Crystal  Space group  System  Method  Density of electronic states g(E) within roughly 0.2 eV on either side of the Fermi level [states/eV per atom]
TaPt2S3Se3  P3m1  -2.4% uniaxial strain along [1-100]  optB86b-vdW  0.244